crystal & symmetry & case & theory & max. displacement of host atoms [Å] \\
\hline
OPu & R$\bar{3}$m, rhombohedral & neutral Pu interstitial (Pu$_{\mathrm{i}}$), 28-atom cell & PBEsol & 1.048 \\
CGe$_2$Si$_{13}$ & Cm, monoclinic & neutral Si monovacancy (VSi) (site 10 of 13), 32-atom cell & PBEsol & 1.966 \\
F$_6$NiZr & R$\bar{3}$, rhombohedral & neutral Ni monovacancy (VNi), 32-atom cell & r2SCAN & 0.305 \\
TiNb3C2N2 & I4/mmm & neutral N interstitial, 32-atom cell & r2SCAN & 0.449 \\
lutetium fluoride & Pm$\bar{3}$m, cubic & neutral Li interstitial (Li$_{\mathrm{i}}$), 32-atom cell & r2SCAN & 0.527 \\
Al$_9$Ca$_2$La & C2/m, monoclinic & neutral La interstitial (La$_{\mathrm{i}}$), 36-atom cell & r2SCAN & 1.314 \\
CSi$_{10}$Sn & Pm, monoclinic & neutral Si monovacancy (VSi) (site 7 of 10), 48-atom cell & r2SCAN & 0.496 \\
Pb$_6$SSe$_2$Te$_3$ & P1, triclinic & neutral F interstitial (F$_{\mathrm{i}}$), 24-atom cell & PBEsol & 0.269 \\
Cs2BaSn2Te4 & C2/m & neutral Sn-on-Te antisite (7-fold site), 27-atom cell & HSE06 & 0.115 \\
CaN$_2$Sn & I$\bar{4}$2d, tetragonal & neutral Sn interstitial (Sn$_{\mathrm{i}}$), 32-atom cell & r2SCAN & 1.194 \\
silver copper sulfide & Cmcm, orthorhombic & neutral Ag monovacancy (VAg), 24-atom cell & r2SCAN & 0.190 \\
ordered CdS$_{0.25}$Se$_{0.75}$ & Pmm2, orthorhombic & neutral F interstitial (F$_{\mathrm{i}}$), 32-atom cell & r2SCAN & 0.257 \\